formula & space group & case & theory & remark & result \\
\hline
Si2 W1 & I4/mmm, #139 & C11b phase, pure shear stress on the (011) plane in the [100] direction & RPBE & not checked against measurements; in r2SCAN an instability sets in before the peak & engineering shear strain γ at the ideal shear strength 17.5 % \\
a-InGaZnO$_{4}$ at a low density of 5.24 g/cm³ & - & O atom (bonded to 1 In, 1 Ga and 1 Zn; to 2 In, 1 Ga and 1 Zn without the defect; 2.82 Å from the defect) at an O vacancy holding two H (charge 0; as two H on metals; the missing O was bonded to 2 In and 1 Ga; nearest metals Ga at 1.8 Å, In at 2.3 Å, In at 2.4 Å, Ga at 3.2 Å and Ga at 3.4 Å) & LAK on r2SCAN geometries & such values missed their lab check; a learned potential made the glass & ¹⁷O NMR quadrupolar coupling parameter C_Q -2.81 MHz \\
AlMe3 adsorbed on fluorinated bixbyite In2O3(111), with 10.1 F per nm² & - & coverage 0.56 per nm², reacted: split into AlCH3 (on F) and C2H6 (unbound), 2 Al-C bonds opened and 1 C-C bond formed & rev-vdW-DF2//r2SCAN+rVV10 & not checked against measurements; electrons probably enter the slab's conduction band, so it's sensitive to the cell and method; one of several forms of this termination; counts from the monomer, though the vapour can be largely dimers; other products may be lower & E$_{ads}$ for reactive adsorption from the gas phase (negative if exothermic) -5.37 eV \\
gaseous ZnMe(NEt2)⁺ & - & doublet, cation of: (diethylamido)(methyl)zinc & ωB97X-D3(BJ) & - & centre-to-ligand Zn–C distance 1.914 Å; d(Zn–N) 1.951 Å; angle C-Zn-N 180 degrees \\
Ru solute at the Σ5(210)[001] STGB in fcc Cu & - & area per solute atom of 0.86 nm² & GGA-PBEsol & only its sign in r2SCAN was checked against measurements & change in Griffith work of interfacial separation per solute atom (Rice-Wang, negative if embrittling), solute kept at the site where cleavage finds it 1.19 eV \\
V_N defect in the interface region of Si$_{3}$N$_{4}$ on Si(111) & - & z = 1.2 Å into a-Si$_{3}$N$_{4}$ (z = 0 at interface 2), bonding neighbors: 3 Si & HSE06 hybrid DFT & one site in one model; this method missed its lab check & thermodynamic charge-state transition energy (+1/0) from the top of the silicon valence band 0.51 eV; thermodynamic transition level (+1/0), energy below the conduction band minimum of Si 0.62 eV; ε(+1/0) − E$_{VBM}$, a-Si$_{3}$N$_{4}$ 1.83 eV; separation between the amorphous Si$_{3}$N$_{4}$ conduction-band edge and the +1/0 trap level, E$_{C}$ − E$_{t}$ 2.62 eV; thermodynamic charge-state transition energy (0/-1) from the top of the silicon valence band 1.01 eV; thermodynamic transition level (0/-1), energy below the conduction band minimum of Si 0.12 eV \\
bare Si0.5Ge0.5(100), with buckled dimers (p(2×2)) & - & Mo atom (in ClMoO2; bonded to 2 O and Cl, and to Ge of the surface) of reacted MoO2Cl2 (split into ClMoO2 (on Ge and Si) and Cl (on Si)), coverage 0.82 per nm² & PBEsol ΔSCF on r2SCAN+rVV10 geometries & its lab check passed, but had no case like this; one random arrangement of the alloy; its calibration, in a metal, may not carry over; other products may be lower; less sure, as electrons probably drifted into a level that the hole pulls down; less sure for a transition metal in a compound & Mo 3d5/2 BE (vs. E$_{vac}$ of the adsorbate-free surface, one-point calibration to experiment) 234.75 eV \\
180° domain boundary on (11$\bar{2}$0) in wurtzite Al$_{0.500}$Mg$_{0.250}$Zr$_{0.250}$N & - & a-plane (armchair) inversion domain boundary, one random occupation of 240 lattice sites & r2SCAN+rVV10 & not checked against measurements; the walls aren't all flat & σ$_{DW}$ 173 mJ/m²; mean E$_{b}$ for domain wall motion by one step, wall kept flat 105 mJ/m² \\
bare NiAl(110) & - & Xe atom (no bond to the surface) of reacted XeF2 (split into Xe (with no bond to the surface) and 2 × F (on Al)), coverage 1.08 per nm² & r2SCAN ΔSCF on r2SCAN+rVV10 geometries & not checked against measurements; other products may be lower & initial-state Xe 3d5/2 binding energy shift (vs. Xe bound to 2 F in gaseous XeF$_{2}$, work function of the adsorbate-free surface added) -3.04 eV \\
an intermediate of the gas-phase ligand exchange Co(tmeda)Cl2 + AlH3 → CoH(tmeda)Cl + AlH2Cl & - & quartet, with both the old and the new bonds; tmeda: tetramethylethylenediamine & ωB97X-D3(BJ) & - & d(Al–Cl) for the bond formed by the reaction 2.24 Å; Mayer bond order of the new Al–Cl bond made by the reaction 0.74 \\
wurtzite AlN & P6$_{3}$mc, #186 & N$_\text{i}$, charge +1, spin 1, about Cs symmetry, nucleus: N with 1 N at 1.27 Å and 2 Al at 1.90 to 1.92 Å, part of the defect and with the most spin, mean of 2 alike & HSE06 hybrid DFT & - & isotropic part of the nitrogen-14 hyperfine tensor 10.2 MHz; ¹⁴N anisotropic hyperfine constant b (A∥ = a + 2b) 12.7 MHz; ¹⁴N NQCC -1.60 MHz; asymmetry of the EFG tensor 0.14; Voronoi atomic spin population ρ 0.821 electrons; s-projected spin magnetization within the atom's PAW sphere 0.017 electrons \\
amorphous Ga-Zn mixed oxide with a molar Ga-to-Zn ratio of 5:1 & - & O atom (bonded to 3 Ga; 3.04 Å from the defect) at an O vacancy holding one H (charge -1; as H on metal; the missing O was bonded to 3 Ga; nearest metals Ga at 1.5 Å, Ga at 1.7 Å, Ga at 2.1 Å, Ga at 3.2 Å and Ga at 3.4 Å) & r2SCAN meta-GGA & not checked against measurements; a learned potential made the glass; metals trap two of the electrons, and in HSE06 such forms are almost never as stable as charge +1; without the cell's charged background, about 0.2 eV higher per unit of positive charge; with the core hole its sign may differ & initial-state O 1s core-level shift (CLS) from the mean O binding energy in the defect-free film -0.39 eV; initial-state O 1s core-level binding energy shift relative to the same atom in the defect-free structure -0.16 eV \\
gas-phase electron-impact dissociative ionization Ga(allyl) + e⁻ → allyl⁺ + Ga + 2e⁻ & - & - & CCSD(T)//ωB97X-D3(BJ) & not checked against measurements & thermodynamic threshold energy at 0 K 10.36 eV \\
gaseous VOF⁻ & - & quartet, anion of: fluorooxovanadium & ωB97X-D3(BJ) & - & V Hirshfeld charge -0.05 e; O Hirshfeld charge -0.56 e; F Hirshfeld charge -0.40 e; Hirshfeld spin population ρ$_{spin}$(V) 3.06; Hirshfeld spin population ρ$_{spin}$(O) -0.08; Hirshfeld spin population ρ$_{spin}$(F) 0.02 \\
decomposition of surface-bound AlHCl$_{2}$ to surface-bound AlHCl and chlorine adatom on Ir(111) & - & - & harmonic transition-state theory on optB88-vdW//rev-vdW-DF2 & the same calculation in rev-vdW-DF2 missed its lab check on barriers; a bond is so stretched that an adsorbate may be little more than its pieces & log10(k$_{f}$/s⁻¹) at 200 °C 9.0; log10(k$_{f}$/s⁻¹) at 300 °C 9.7; log10(k$_{f}$/s⁻¹) at 400 °C 10.1; log10 k$_{b}$ (s⁻¹ per site, unit coverages) at 300 °C 10.9 \\
hydroxylated α-cristobalite SiO$_{2}$(101) (single silanols, 4.9 OH/nm²) & - & band of the O-H stretch of OH bonded to Hf (the 3rd highest in wavenumber of 3 such; one mode per cell) at the reacting site before the step Hf-O-H* + SiCl4 → Hf-O-SiCl3* + HCl (earlier: HfCl4 binds at O-H and loses Cl as HCl, then H2O replaces the grafted group's Cl with OH, releasing HCl (three times)), cell area 1.6 nm² & rev-vdW-DF2 & such values missed their lab check in r2SCAN+rVV10 & vibrational frequency in the harmonic approximation 3683 cm⁻¹ \\